Calculated properties

With r²SCAN, we obtain for Cs2Th(AsO4)2 (I4_1/amd) a hole mass (in the ab plane) of 2.0 m_e and a hole mass (along c) of 15 m_e.